Calculated properties

We ran HSE06 ΔSCF on an O atom (bonded to 1 Al at 1.83 Å and 3 Hf at 2.12 to 2.30 Å; 2.6 Å from the defect's centre; 0.6 Å into the amorphous HfO2 from the interface) at an O vacancy (charge -2; 0.5 Å into the amorphous Al2O3 from the interface) in a stack of a-HfO₂/a-Al₂O₃ stack (remark: atoms' shifts narrowly missed their lab check; one small model of the interface) and found that its ΔBE(O 1s) vs. the interior mean of defect-free amorphous HfO₂ is 0.39 eV. When an O atom (in HHfI2O; bonded to H and Hf; accepting an H bond from O) of the adsorbed product of the step O-HfI3* + H2O → O-HfI2(OH)* + HI (earlier: HfI4 binds at O-H and loses I as HI) on OH-terminated α-cristobalite SiO₂(101) bearing 4.9 single Si–OH groups per square nanometer (coverage = 0.61/nm2) is calculated with PBEsol ΔSCF on r2SCAN+rVV10 geometries (remark: not checked against measurements; the product may have lower forms), the O 1s CLS relative to O coordinated to 2 H in an isolated H₂O molecule is -2.03 eV. When the O atom (of those within 4 Å) whose 1s level changes most at interstitial H (charge -1) in a-InGaZnO₄ cooled at a rate of 3 × 10¹² K/s is calculated with r2SCAN ΔSCF (remark: not checked against measurements; a learned potential made the glass; without the cell's charged background, about 0.2 eV higher per unit of positive charge; most sites include a lasting rearrangement of the glass; most sites probably have a lower form), the O 1s XPS binding-energy shift from the element's average in the defect-free film (mean over the 3 sites with a bonding environment of 1 In, 1 Ga and 1 Zn) is -0.42 eV and the O 1s XPS binding-energy shift from the element's average in the defect-free film (mean over the 3 sites with a bonding environment of 1 In, 1 Ga and 2 Zn) is -0.03 eV. When an O atom (bonded to 2 Hf at 2.06 to 2.07 Å and 1 Pt at 2.21 Å; 2.3 Å into the amorphous HfO2 from the electrode's outer plane) in a stack of amorphous HfO2 between Pt(111) electrodes is calculated with PBEsol ΔSCF on r2SCAN geometries (remark: atoms' shifts narrowly missed their lab check; one small model of the interface; the stack has a lower, rebuilt form; the shift's zero is unsure by a few tenths of an eV), the O 1s core-level shift with respect to the mean binding energy in a-HfO₂ 3–5.5 Å from the metal is -0.48 eV, the O 1s BE shift excluding final-state screening, referenced to the mean line of the amorphous HfO₂ region 3 to 5.5 Å from the metal is 0.42 eV and the final-state contribution to the O 1s core-level shift relative to the mean line in amorphous HfO₂ 3 to 5.5 Å from the metal is -0.90 eV. We ran HSE06 ΔSCF on an O atom (bonded to 3 Hf at 2.02 to 2.11 Å; 2.0 Å from the defect's centre; 3.4 Å into the amorphous HfO2 from the interface) at an O vacancy (charge +1; spin moment 1 μB; 2.7 Å into the amorphous HfO2 from the interface) in a stack of a-HfO₂/a-SiO₂ stack (remark: atoms' shifts narrowly missed their lab check; one small model of the interface; the mean of any spin-split line; includes a wider rearrangement of the stack) and found that its ΔBE(O 1s) vs. the interior mean of defect-free amorphous HfO₂ is 0.53 eV. We ran r2SCAN ΔSCF on an O atom (neighbours Zn at 1.89 Å (which has 4 O), Zn at 1.98 Å (5 O), In at 2.13 Å (6 O), In at 2.22 Å (4 O); 3.19 Å from the defect) at an O vacancy (charge 0; the missing O was bonded to 2 In and 2 Zn; nearest metals Zn at 1.5 Å, In at 1.9 Å, In at 2.4 Å, Zn at 2.6 Å and Zn at 3.0 Å) in a-In-Zn-O (cation ratio In:Zn = 1:3) (remark: not checked against measurements; a learned potential made the glass; it may ionize in a larger cell; includes a lasting rearrangement of the glass) and found that its XPS chemical shift ΔEb of the O 1s level relative to its mean in the defect-free film is -0.32 eV. We ran r2SCAN ΔSCF on a hydroxyl's O at interstitial H (charge -1; with two electrons trapped on metals) in amorphous phase of In-Ga-Zn-O with 1:2:1 cation stoichiometry (remark: a learned potential made the glass; without the cell's charged background, about 0.2 eV higher per unit of positive charge; some sites may ionize in a larger cell; most sites include a lasting rearrangement of the glass; most sites are probably less stable than at charge +1) and found that its O 1s XPS binding-energy shift from the element's mean in the defect-free film (16-site average) is 0.99 eV, its O 1s binding energy minus its mean over O atoms in the defect-free film, lowest of 16 sites is -0.06 eV, its O 1s core-level shift (CLS) from the mean O 1s BE of the defect-free film, maximum across 16 sites is 1.95 eV, its ΔEB(O 1s) averaged over the 3 sites with a first coordination shell of 1 Ga and 1 Zn, measured from the mean O value in the film without defects is 0.93 eV and its ΔEB(O 1s) averaged over the 5 sites with a first coordination shell of 1 In and 1 Ga, measured from the mean O value in the film without defects is 0.77 eV. When the mean line of the regular O atoms inside the amorphous HfO2 in a stack of a-HfO₂/a-InGaZn₄O₇ stack is calculated with PBEsol ΔSCF on HSE06 geometries (remark: one small model of the interface; includes this model's interface dipole), the O 1s core-electron binding energy shift (ΔCEBE), with the a-InGaZn₄O₇ interior average set to zero is -0.49 eV. When an O atom (bonded to 3 Si at 1.77 to 1.80 Å; 0.2 Å from the defect's centre; 3.6 Å into the amorphous Si4O5N2 from the interface) at an N vacancy (charge +1; 3.7 Å into the amorphous Si4O5N2 from the interface) in a stack of Si4O5N2 on Si(001) is calculated with PBEsol ΔSCF on HSE06 geometries (remark: atoms' shifts narrowly missed their lab check; one small model of the interface; atoms move off their sites), the ΔBE(O 1s) vs. the interior mean of defect-free amorphous Si₄O₅N₂ is 2.61 eV, the O 1s initial-state shift with respect to the average binding energy in the interior of the amorphous Si₄O₅N₂ without the defect is 3.02 eV and the O 1s binding energy shift arising from final-state effects, relative to the average line inside the amorphous Si₄O₅N₂ in the absence of the defect is -0.41 eV. We ran r2SCAN ΔSCF on an O atom (of a hydroxyl; neighbours Ga at 1.87 Å (which has 4 O), Ga at 1.89 Å (4 O); H at 0.975 Å; 0.98 Å from the defect) at an O vacancy holding two H (charge +2; as one H on metal and a hydroxyl; the missing O was bonded to 3 Ga; nearest metals Ga at 1.8 Å, Ga at 1.9 Å, Ga at 2.4 Å, Ga at 3.1 Å and Ga at 3.5 Å) in amorphous form of Ga₂O₃ (remark: a learned potential made the glass; without the cell's charged background, about 0.2 eV higher per unit of positive charge) and found that its XPS chemical shift ΔEb of the O 1s level relative to its mean in the defect-free film is 1.09 eV. When an O atom (of a hydroxyl; neighbours In at 2.23 Å (which has 6 O), In at 2.28 Å (6 O), In at 2.29 Å (6 O); H at 0.986 Å; 0.99 Å from the defect) at interstitial H (charge +1; as a hydroxyl; nearest metals In at 2.9 Å, In at 2.9 Å, In at 2.9 Å, In at 3.1 Å and In at 3.1 Å) in amorphous In2O3 is calculated with LAK ΔSCF on r2SCAN geometries (remark: a learned potential made the glass; without the cell's charged background, about 0.2 eV higher per unit of positive charge), the XPS chemical shift ΔEb of the O 1s level relative to its mean in the defect-free film is 2.04 eV. When an O atom (bonded to 2 Hf at 2.02 to 2.04 Å and 1 La at 2.45 Å; bonded to the added La; 4.9 Å into the monoclinic HfO2(001) from the electrode's outer plane) at La on Hf's site (2.8 Å into the monoclinic HfO2(001) from the electrode's outer plane) in a stack of monoclinic HfO2(001) between Ti3AlC(001) electrodes is calculated with PBEsol ΔSCF on r2SCAN geometries (remark: atoms' shifts narrowly missed their lab check; one small model of the interface; the stack's own moments are left out), the ΔBE (O 1s, same atom, with defect minus without) is -0.34 eV, the O 1s core-level shift in the initial-state approximation, with respect to the same atom in the absence of the defect is -0.36 eV and the O 1s ΔBE, final-state part (with defect minus without, same atom) is 0.02 eV.